First-principles data

Crystal; Space group; Case; Theory; Remark; Result
Zr2Ti3N5; R-3m; neutral Zr-on-Ti antisite (site 1 of 2), 40-atom cell; PBE; -; density of electronic states g(E) within roughly 0.4 eV on either side of the Fermi level 0.383 states/eV per atom
Si3C; P-4m2; P substituting for Si (next to 4 Si), under +1.2% of biaxial strain in the (001) plane, 1 in 24; PBEsol; -; density of electronic states g(E) within roughly 0.4 eV on either side of the Fermi level 0.108 states/eV per atom
Zr3CN2; P-3m1; -; LDA; -; density of electronic states g(E) within roughly 0.4 eV on either side of the Fermi level 0.302 states/eV per atom
ε-Cu3Sn; Pmmn; Ag replacing Cu (AgCu) (site 1 of 2), 8.33% Ag; PBEsol; -; density of electronic states g(E) within roughly 0.4 eV on either side of the Fermi level 0.255 states/eV per atom
Mo4S3Te5; Pm; -; PBE+D3(BJ); -; density of electronic states g(E) within roughly 0.4 eV on either side of the Fermi level 0.380 states/eV per atom
SrCa3Mg8; P3m1; neutral Mg vacancy (site 4 of 4), 36-atom cell; PBEsol; -; density of electronic states g(E) within roughly 0.4 eV on either side of the Fermi level 0.706 states/eV per atom
ZrMoS4; P-6m2; -; r²SCAN; -; density of electronic states g(E) within roughly 0.4 eV on either side of the Fermi level 0.154 states/eV per atom
TiNbO4; I-4m2; -; PBE; doubtful; "density of electronic states g(E) within roughly 0.4 eV on either side of the Fermi level 0.497 states/eV per atom; spin polarization P close to the Fermi level 45.49 %"
WMoGeSi3; Amm2; Al replacing Ge (AlGe), 1 in 6; r²SCAN; -; density of electronic states g(E) within roughly 0.4 eV on either side of the Fermi level 0.152 states/eV per atom
TaMoSe4; P-6m2; S replacing Se (SSe) (next to 3 Mo), 1 in 16; PBE+D3(BJ); -; density of electronic states g(E) within roughly 0.4 eV on either side of the Fermi level 0.364 states/eV per atom
Zr3Fe4Sb2; P31m; neutral Zr on the Fe site (ZrFe) (9-fold site), 27-atom cell; PBEsol; -; "density of electronic states g(E) within roughly 0.4 eV on either side of the Fermi level 0.895 states/eV per atom; spin polarization P close to the Fermi level -5.56 %; total spin moment ms of the cell 1.092 μB; maximum site-projected spin moment 0.773 μB"
RhCu3Al8; C2; -; PBE; -; density of electronic states g(E) within roughly 0.4 eV on either side of the Fermi level 0.372 states/eV per atom
TaNbN2; P3m1; Mo substituting for Ta (site 3 of 3), 11.1% Mo; r²SCAN; -; density of electronic states g(E) within roughly 0.4 eV on either side of the Fermi level 0.145 states/eV per atom
ordered Sn0.5Ge0.5; F-43m; B replacing Sn (BSn), 1 in 16; optB88-vdW; doubtful; density of electronic states g(E) within roughly 0.4 eV on either side of the Fermi level 0.120 states/eV per atom
Au2ZnSiO4; P-3m1; neutral vacancy on the Zn sublattice (VZn), 32-atom cell; r2SCAN+D4; doubtful; density of electronic states g(E) within roughly 0.4 eV on either side of the Fermi level 0.626 states/eV per atom
ordered Ta0.25Nb0.75C; Pm-3m; -; PW91; doubtful: the k-mesh, or the interpolation on it, may be too coarse; density of electronic states g(E) within roughly 0.4 eV on either side of the Fermi level 0.352 states/eV per atom
antiperovskite Sc3AlC; Pm-3m; neutral C vacancy, 40-atom cell; LAK; -; density of electronic states g(E) within roughly 0.4 eV on either side of the Fermi level 0.259 states/eV per atom
NiCuZn2; Pmmm; -; PBEsol; -; density of electronic states g(E) within roughly 0.4 eV on either side of the Fermi level 0.377 states/eV per atom
SnC3Si8; C222; -; PBEsol; -; "density of electronic states g(E) within roughly 0.4 eV on either side of the Fermi level 0.139 states/eV per atom; alloy formation enthalpy from the I41/amd parent compounds SnSi2 and CSi2 161.7 meV per atom"
C15 CaAl2; -; Pb replacing Al (PbAl), 1 in 32; PBEsol; -; density of electronic states g(E) within roughly 0.4 eV on either side of the Fermi level 0.487 states/eV per atom
ordered TiS1.5Se0.5; P3m1; neutral vacancy on the S sublattice (VS) (site 1 of 3), 24-atom cell; r²SCAN; doubtful; density of electronic states g(E) within roughly 0.4 eV on either side of the Fermi level 0.423 states/eV per atom
rock-salt LaS; Fm-3m; -; PBE; -; density of electronic states g(E) within roughly 0.4 eV on either side of the Fermi level 0.467 states/eV per atom
GeSi3; R-3m; neutral Ge vacancy, 32-atom cell; r²SCAN; -; density of electronic states g(E) within roughly 0.4 eV on either side of the Fermi level 0.464 states/eV per atom
MoTaS3Se; P3m1; I replacing Se (ISe), 1 in 4; LDA; -; density of electronic states g(E) within roughly 0.4 eV on either side of the Fermi level 0.347 states/eV per atom
Ru2Co3AgAl6; P-3m1; -; PBEsol; -; "density of electronic states g(E) within roughly 0.4 eV on either side of the Fermi level 0.494 states/eV per atom; spin polarization P close to the Fermi level -3.64 %; maximum site-projected spin moment 0.412 μB"
In3GaN3As; Pm; Cd replacing In (CdIn) (next to 3 N), 8.33% Cd; r2SCAN+rVV10; doubtful: the cells may differ in a second way, such as a distortion that only some of them made, so their differences needn't come from the stated change; density of electronic states g(E) within roughly 0.4 eV on either side of the Fermi level 0.092 states/eV per atom
SnGeSb4Te8; P-1; neutral Ge on the Sb site (GeSb) (site 2 of 2), 28-atom cell; PBEsol; -; density of electronic states g(E) within roughly 0.4 eV on either side of the Fermi level 0.427 states/eV per atom
PtSeTe; P-3m1; neutral Pt on the Se site (PtSe), 24-atom cell; PBE; -; density of electronic states g(E) within roughly 0.4 eV on either side of the Fermi level 0.359 states/eV per atom
Hf2ZrTi2N5; C2/m; Mo replacing Ti (MoTi), 1 in 6; PBEsol; -; density of electronic states g(E) within roughly 0.4 eV on either side of the Fermi level 0.366 states/eV per atom
TiZrCN; R3m; Sn substituting for Ti, 14.3% Sn; PBEsol; -; density of electronic states g(E) within roughly 0.4 eV on either side of the Fermi level 0.292 states/eV per atom
LiAg3; P6_3/mmc; under +3% of biaxial strain in the (0001) plane; PBEsol; doubtful; density of electronic states g(E) within roughly 0.4 eV on either side of the Fermi level 0.257 states/eV per atom
SnCSi6; R3m; Sb replacing Sn (SbSn), 1 in 4; LDA; -; density of electronic states g(E) within roughly 0.4 eV on either side of the Fermi level 0.173 states/eV per atom